DFT results

When the aqueous cleavage of the Si-N bond of Si(NH2)3-NHCH3 (a cluster model of SiCN) by HF2⁻ (3 further explicit waters, etchant at 1 mol/L, associative path) is calculated with LC-ωPBE-D3(BJ)/SMD//B3LYP-D4 (remark: this method missed its lab check), the G_rel of the reactant complex (RC) at 25 °C, with the infinitely separated reactants set to zero is 4.7 kJ/mol, the first transition-state free energy referenced to the reactants at infinite separation (silicon–fluorine bond formation, 25 °C) is 30.8 kJ/mol, the Gibbs energy of the addition intermediate at 25 °C measured from the isolated reactants is -26.4 kJ/mol, the ΔG‡(TS2) with respect to the separated reactants for Si–N bond scission at 25 °C is -1.9 kJ/mol and the ΔG(separated reactants → product complex) at 25 °C is -42.8 kJ/mol.